Computed values

According to PBEsol, MnO(OH) (space group Cm) has a calculated minimum direct band gap of 1.05 eV. At the r2SCAN+rVV10 level, Mn3PdRh3Sn (space group R3m) shows a volume per atom of 14.7 Å³ per atom. According to r2SCAN+rVV10, AuBa2Bi (space group I4/mmm) has a mass density of 7.92 g/cc and a cohesion energy of 3.70 eV atom⁻¹. According to HSE06, MgP2Zn2 (space group P42/nmc) has a calculated minimum direct band gap of 1.76 eV.